Calculations on the Ba-La compound BaLa (Cmmm, orthorhombic) with DFT-HSE06 yield a v$_{t}$ (polycrystal) of 1.334 km s⁻¹ and an elastic Debye temperature θ$_{D}$ of 120.9 K.
With optB86b-vdW, we obtain for IrWO$_{4}$ (iridium tungsten oxide) (I4$_{1}$md, tetragonal) (remark: doubtful: it includes the strain energy of another functional's geometry) an E$_{form}$ of -1.5 eV atom⁻¹.